Q: What does DD-PBE0 give for Cl_i in a-In-Ga-Zn-O (In:Ga:Zn = 4:1:1) (remark: a learned potential made the glass; not checked against measurements; a lower hop is often missed; one hop doesn't show how mobile it is)?
A: The standard deviation over sites of the lowest single-hop barrier (charge -1, Cl moves to another place) is 0.46 eV.

Task: estimate the HSE06 result for interstitial F in amorphous InGaZnO4 (remark: a learned potential made the glass; not checked against measurements; a lower hop is often missed; one hop doesn't show how mobile it is).
Answer: standard deviation over sites of the lowest single-hop barrier (charge -1, F moves to another place) 0.38 eV

Q: What does HSE06 (relaxed in HSE06) give for a-In-Sb-O (In:Sb = 5:1) containing an H_i defect (remark: a learned potential made the glass; not checked against measurements)?
A: The standard deviation over sites of the lowest single-hop barrier (charge +1, the proton moves to another O) is 0.19 eV.

Task: estimate the DD-PBE0 result for interstitial O in amorphous In-Ga oxide (In:Ga = 1:1) (remark: a learned potential made the glass; not checked against measurements; it may sooner change its charge at some sites; a lower hop is often missed).
Answer: standard deviation over sites of the lowest single-hop barrier (charge -2, the spare oxide ion moves on) 0.32 eV

Task: estimate the DD-PBE0 result for oxygen vacancy in amorphous indium–yttrium oxide (In:Y atomic ratio 5:1) (remark: a learned potential made the glass; not checked against measurements; only 6 of 12 sites gave a value; in r2SCAN it would probably ionise first at most sites; a larger cell would probably lower r2SCAN's barrier at most sites).
Answer: standard deviation over sites of the lowest single-hop barrier (charge 0, the vacancy moves) 0.43 eV

Q: What does HSE06 (relaxed in HSE06) give for a-In-Ti-O (In:Ti = 5:1) containing an H_i defect (remark: a learned potential made the glass; not checked against measurements; in r2SCAN it would probably ionise first at some sites)?
A: The standard deviation over sites of the lowest single-hop barrier (charge -1, H moves among the metals) is 0.32 eV.

Q: What does r2SCAN give for substitutional Cl on the O site in amorphous In-Zn-O (In:Zn = 1:2) (remark: a learned potential made the glass; not checked against measurements; a lower hop is often missed; one hop doesn't show how mobile it is)?
A: The standard deviation over sites of the lowest single-hop barrier (charge +1, Cl moves to another place) is 0.65 eV.

Task: estimate the HISS result for oxygen vacancy in amorphous indium–hafnium oxide (In:Hf atomic ratio 5:1) (remark: a learned potential made the glass; not checked against measurements).
Answer: standard deviation over sites of the lowest single-hop barrier (charge +2, the vacancy moves) 0.39 eV

Q: What does HISS give for F_i in a-In-Ga-Zn-O (In:Ga:Zn = 2:2:1) (remark: a learned potential made the glass; not checked against measurements; a lower hop is often missed; one hop doesn't show how mobile it is)?
A: The standard deviation over sites of the lowest single-hop barrier (charge -1, F moves to another place) is 0.52 eV.

Q: What does HSE06 (relaxed in HSE06) give for H_i in a-In-Ga-Sn-O (In:Ga:Sn = 1:1:1) (remark: a learned potential made the glass; not checked against measurements; in r2SCAN it would probably ionise first at some sites)?
A: The standard deviation over sites of the lowest single-hop barrier (charge -1, H moves among the metals) is 0.27 eV.

Task: estimate the HISS result for H_O (one H in an O vacancy) in amorphous In₂O₃, modelled in 150-atom cells (remark: a learned potential made the glass; not checked against measurements; only 5 of 12 sites gave a value; in r2SCAN it would probably ionise first at some sites).
Answer: standard deviation over sites of the lowest single-hop barrier (charge +1, from H on metal to a hydroxyl) 0.25 eV

Q: What does HISS give for H_i in a-In-Sn-Zn-O (In:Sn:Zn = 3:1:2) (remark: a learned potential made the glass; not checked against measurements)?
A: The standard deviation over sites of the lowest single-hop barrier (charge +1, the proton moves to another O) is 0.23 eV.